Formula & Space group & System & Theory & Remark & Result \\
\hline
periclase (MgO) & - & point defect Ni_Mg, charge 0, spin 1, about Oh symmetry, nucleus: Ni with 6 O at 2.11 Å, part of the defect and with the most spin & HSE & transition-metal guests' couplings missed their lab check; the orbital term is left out, and may be large & ⁶¹Ni anisotropic hyperfine interaction constant b (A∥ = a + 2b) 0.00 MHz \\
hydroxylated (101) face of α-cristobalite (SiO2) bearing 4.9 Q³ silanols per nm² & - & etch step (*O)2SiF2 + HCl(g) + NH3(g) → (*O)SiClF2 + *OH + NH3(g) (HCl breaking the Si-O back bond, with NH3 as the proton's relay; once the site has reacted with 1 HF), 1.63 nm² slab model & HSE06-D3(BJ)//r²SCAN+rVV10 & r2SCAN+rVV10 missed its lab check on barriers; a higher saddle may lie on the way; a proton is already shared or passed in the adsorbed state; the saddle covers only a later part of the step & energy barrier from the adsorbed reactants to the transition state 1.45 eV \\
non-crystalline In2O3 & - & O atom (bonded to 4 In; 3.03 Å from the defect) at an O vacancy holding one H (charge -1; as H on metal; the missing O was bonded to 4 In; nearest metals In at 1.9 Å, In at 2.2 Å, In at 2.4 Å, In at 2.4 Å and In at 3.4 Å) & r²SCAN & not checked against measurements; a learned potential made the glass; it may ionize in a larger cell; metals trap two of the electrons, and in HSE06 such forms are almost never as stable as charge +1; includes a lasting rearrangement of the glass; without the cell's charged background, about 0.2 eV higher per unit of positive charge; with the core hole its sign may differ & initial-state chemical shift of the O 1s binding energy from its mean in the defect-free film 0.31 eV; defect-induced initial-state shift in the O 1s binding energy of the same atom 0.04 eV \\
monoclinic ZrO2 & P21/c & Nb on Zr's site next to interstitial O, charge 0, spin 1/2, about C1 symmetry, nucleus: Zr with 7 O at 2.06 to 2.30 Å, 3.13 Å from the atom with the most spin & HSE & this charge is never the stable one; the sign means little, as η is near 1 & e²qQ/h (⁹¹Zr) 22.1 MHz; electric field gradient asymmetry parameter 0.92 \\